Compound; Case; Theory; Remark; Energy of molecular adsorption, with negative values meaning bound [eV]
Ru (0001), bare; "H2 adsorbed on a full inhibitor layer of diethyl sulfide (bound by Et2S → C2H5S* + C2H5*; 2.5 per nm²), 1.57 nm² surface unit cell"; r2SCAN+rVV10; "this method missed its lab check on layers' densities and losses; a bond of the adsorbed molecule is much longer than in the gas; the reference surface relaxed to a lower form"; -0.57
pristine (100) surface of TiN; "tricarbonyl(trimethylenemethane)ruthenium adsorbed on a full inhibitor layer of 1,2-ethanedithiol (bound by ethanedithiol → C2H5S2* + ½ H2; 3.4 per nm²), less one molecule per cell,, 1.78 nm² surface unit cell"; optB88-vdW//r2SCAN+rVV10; "not checked against measurements; the reference layer relaxed to a lower form"; -1.00
amorphous HfO2 with 6.7×10¹⁴ OH/cm²; "tetrakis(dimethylamido)hafnium adsorbed on a full inhibitor layer of butyl(dimethylamino)dimethylsilane (bound by SiMe2(nBu)(NMe2) + H* → SiC6H15* + C2H7N; 2.5 per nm²), 1.19 nm² surface unit cell"; ωB97M-V//r2SCAN+rVV10; "not checked against measurements; one patch of a glass that a learned potential made"; -0.85
Cu (110), bare; "MoCl5 adsorbed on a full inhibitor layer of aniline (bound by aniline → C6H6N* + ½ H2; 3.7 per nm²), less one molecule per cell,, 1.08 nm² surface unit cell"; optB88-vdW//r2SCAN+rVV10; not checked against measurements; -3.29
amorphous Al2O3 with 7.2 OH per nm²; bis(2,4-dimethylpentadienyl)ruthenium adsorbed, 2.22 nm² cell; optB88-vdW//r2SCAN+rVV10; "not checked against measurements; one patch of a glass that a learned potential made; the slab has a lower form"; -1.32
amorphous SiO2 with 4.1×10¹⁴ OH/cm²; "bis(N,N'-diisopropylacetamidinato)cobalt adsorbed on a full inhibitor layer of (dimethylamino)trimethylsilane (bound by SiMe3(NMe2) + H* → SiC3H9* + C2H7N; 2.8 per nm²), 1.45 nm² surface unit cell"; HSE06-D3(BJ)//r2SCAN+rVV10; "not checked against measurements; one patch of a glass that a learned potential made; the slab has a lower form"; -0.86
W (110), bare; "(cyclopentadienyl)tris(dimethylamido)hafnium adsorbed on a full inhibitor layer of 1-octanethiol (bound by OctSH → C8H17S* + ½ H2; 6.1 per nm²), 1.48 nm² surface unit cell"; optB88-vdW//r2SCAN+rVV10; not checked against measurements; -0.70
amorphous MoO3 surface bearing 4.1 OH groups per square nanometer, a model of the native oxide on Mo metal; "bis(ethylcyclopentadienyl)ruthenium adsorbed on a full inhibitor layer of butylphosphonic acid (bound by BuPO3H2 + OH* → PC4H10O3* + H2O; 3.4 per nm²), less one molecule per cell,, 1.46 nm² surface unit cell"; HSE06-D3(BJ)//r2SCAN+rVV10; "not checked against measurements; its electronic state is in doubt; may be too low, as electrons probably enter the slab's coarsely sampled conduction band; one patch of a glass that a learned potential made; the reference layer relaxed to a lower form"; -0.94
O-precovered Mo(110) (θ = 0.5 ML, threefold hollows, 2×1 structure); "HfCl4 adsorbed on a full inhibitor layer of (dimethylamino)trimethylsilane (bound by SiMe3(NMe2) → SiC3H9* + C2H6N*; 1.1 per nm²), less one molecule per cell,, 1.82 nm² surface unit cell"; rev-vdW-DF2//r2SCAN+rVV10; not checked against measurements; -2.17
a-Si3N4 surface bearing 4.3 NH2 groups and 4.3 NH groups per nm²; tris(methylcyclopentadienyl)yttrium adsorbed, 1.16 nm² surface unit cell; optB88-vdW//r2SCAN+rVV10; "not checked against measurements; one patch of a glass that a learned potential made; the reference surface relaxed to a lower form; the slab has a lower form"; -1.72